Simulation summary

According to HSE06 with spin-orbit coupling where it matters, over all directions, hexagonal BaTiO3 [P63/mmc] has an electron band mass of 0.77 m_e. Experiment gives BaTiO3 (phase not stated) an electron mass of 10 m_e (smallest effective mass, slightly oxygen-deficient).

At the r2SCAN, without spin-orbit coupling, over all directions level, nordenskiöldine (CaSn(BO3)2) shows an electron band mass of 0.72 m_e.

According to HSE06 with spin-orbit coupling where it matters, over all directions, monoclinic YSc3O6 [P2_1/m, monoclinic] has an electron band mass of 0.94 m_e.

According to r2SCAN+rVV10, brownmillerite Sr2In2O5 has an electron band mass of 0.34 m_e.

At the r2SCAN+rVV10, without spin-orbit coupling, over all directions level, tetragonal Ba3SrTi4O12 [I4mm, tetragonal] shows an electron band mass of 0.69 m_e.

According to HSE06 with spin-orbit coupling where it matters, over all directions, CNAS (Ca3Al3NbSi2O14) has an electron band mass of 3.54 m_e.

At the HSE06 with spin-orbit coupling where it matters, over all directions level, ilmenite cadmium metatitanate [R-3, rhombohedral] shows an electron band mass of 2.01 m_e.

At the r2SCAN+rVV10 level, orthorhombic CuCdAlTe3 [C222_1, orthorhombic] shows an electron band mass of 0.13 m_e.

According to r2SCAN+rVV10, Li2ZrS3 [C2/m] has an electron band mass of 0.59 m_e.

According to r2SCAN+rVV10, Sr2FeSbO6 [C2/m] has an electron band mass of 5.16 m_e.

At the r2SCAN, without spin-orbit coupling, over all directions level, cubic ordered Ge0.125Si0.875 [P-43m, cubic] shows an electron band mass of 0.39 m_e.

According to HSE06 with spin-orbit coupling where it matters, over all directions, zinc aluminate spinel [Fd-3m, cubic] has an electron band mass of 0.38 m_e.

According to r2SCAN, Sr2PbO4-type dicadmium stannate has an electron band mass of 0.19 m_e. Experiment gives Cd2SnO4 (phase not stated) an electron mass of 0.34 m_e (film, 298 K, degenerate n-type, sputtered, method of four coefficients).

At the r2SCAN level, orthorhombic InAl2N3 [Cmc2_1, orthorhombic] shows an electron band mass of 0.28 m_e.

According to r2SCAN+rVV10, Sr3Ga2O6 [P21] has an electron band mass of 0.41 m_e.

According to r2SCAN, without spin-orbit coupling, over all directions, monoclinic HfTeO5 [P2_1/c, monoclinic] has an electron band mass of 0.84 m_e.